Zr3GeO8 (I-42m) by r2SCAN -> maximum thickness-mode coupling k_t² for longitudinal bulk acoustic waves 6.1 %, d33,max 31.8 pC/N, piezoelectric coefficient e33 along the direction of its maximum 1.96 C m⁻², highest e31,f of a substrate-clamped film 3.99 C m⁻², g33,max 104.7 mV m/N, maximum piezoelectric energy-harvesting FOM (e31,f)²/(ε_0ε_r) 56.8 GPa
potassium bromate (R3m) by r2SCAN -> maximum thickness-mode coupling k_t² for longitudinal bulk acoustic waves 39.7 %, d33,max 44.7 pC/N, piezoelectric coefficient e33 along the direction of its maximum 0.87 C m⁻², highest e31,f of a substrate-clamped film 0.28 C m⁻², g33,max 534.3 mV m/N, maximum piezoelectric energy-harvesting FOM (e31,f)²/(ε_0ε_r) 0.9 GPa